| crystal | space group | functional | result |
|---|---|---|---|
| HfZr2NiIr2Al3 | Amm2 | DFT-r2SCAN | electron occupation of the 5d subshell per iridium atom 8.0; centre of gravity of the occupied Ir 5d states with respect to the Fermi energy -3.32 eV; electron occupation of the 3p subshell per aluminum atom 2.4; centre of gravity of the occupied Al 3p states with respect to the Fermi energy -3.22 eV |
| bismuth palladium fluoride (BiPd2F8) | C2/m | r2SCAN+rVV10 | electron occupation of the 6s subshell per bismuth atom 1.8; centre of gravity of the occupied Bi 6s states with respect to the Fermi energy -8.91 eV; electron occupation of the 6p subshell per bismuth atom 0.9; centre of gravity of the occupied Bi 6p states with respect to the Fermi energy -6.23 eV; electron occupation of the 4d subshell per palladium atom 8.2; centre of gravity of the occupied Pd 4d states with respect to the Fermi energy -2.65 eV |
| Y2Au6Al intermetallic | P-3m1 | DFT-r2SCAN | electron occupation of the 4d subshell per yttrium atom 2.0; centre of gravity of the occupied Y 4d states with respect to the Fermi energy -3.16 eV; electron occupation of the 5d subshell per gold atom 9.7; centre of gravity of the occupied Au 5d states with respect to the Fermi energy -4.99 eV; electron occupation of the 3p subshell per aluminum atom 2.6; centre of gravity of the occupied Al 3p states with respect to the Fermi energy -3.85 eV |
| CrRh2Pt3 intermetallic | Fddd | DFT-r2SCAN | electron occupation of the 3d subshell per chromium atom 4.9; centre of gravity of the occupied Cr 3d states with respect to the Fermi energy -2.18 eV; electron occupation of the 4d subshell per rhodium atom 8.2; centre of gravity of the occupied Rh 4d states with respect to the Fermi energy -2.82 eV; electron occupation of the 5d subshell per platinum atom 8.9; centre of gravity of the occupied Pt 5d states with respect to the Fermi energy -3.78 eV |
| YbCmTe3 | Cmcm | r2SCAN+rVV10 | electron occupation of the 5d subshell per ytterbium atom 1.9; electron occupation of the 4f subshell per ytterbium atom 13.5; centre of gravity of the occupied Yb 4f states with respect to the Fermi energy -1.02 eV; Cm 6d electron count per atom (filled states) 2.0; Cm 5f electron count per atom (filled states) 7.1; centre of gravity of the filled curium 5f states with respect to the Fermi energy -3.32 eV |
| ScZrPtGa intermetallic | Amm2 | DFT-r2SCAN | electron occupation of the 3d subshell per scandium atom 1.7; centre of gravity of the occupied Sc 3d states with respect to the Fermi energy -2.23 eV; electron occupation of the 4d subshell per zirconium atom 3.0; centre of gravity of the occupied Zr 4d states with respect to the Fermi energy -2.08 eV; electron occupation of the 5d subshell per platinum atom 8.9; centre of gravity of the occupied Pt 5d states with respect to the Fermi energy -3.85 eV |
| Y2FeGa intermetallic | P4/mmm | DFT-r2SCAN | electron occupation of the 4p subshell per gallium atom 2.3; centre of gravity of the occupied Ga 4p states with respect to the Fermi energy -1.78 eV |
| C6H2BrF3 | Pc | r2SCAN+rVV10 | electron occupation of the 2p subshell per carbon atom 2.5; band center ε_2p − E_VBM of occupied C states -5.17 eV; electron occupation of the 1s subshell per hydrogen atom 0.7; band center ε_1s − E_VBM of occupied H states -5.99 eV; electron occupation of the 4p subshell per bromine atom 5.0; band center ε_4p − E_VBM of occupied Br states -2.32 eV |